DFT results

crystal	symmetry	case	method	remark	result
TaMoB2	Amm2	(111) surface	RPBE	on the TaB side of (111), with the saddle 0.22 eV below the gas	RPBE energy barrier for dissociative chemisorption of H₂O(g) 0.00 eV
Ti3GeN2	P63/mmc	(10-10) surface	RPBE	on (10−10), O next to Ti, H to Ge and Ti	RPBE energy barrier for dissociative chemisorption of H₂O(g) 0.23 eV; activation barrier Ea for H₂O(ads) dissociation calculated with the RPBE functional 0.67 eV; transition-state energy ETS for dissociative adsorption of H₂O with the RPBE functional 0.23 eV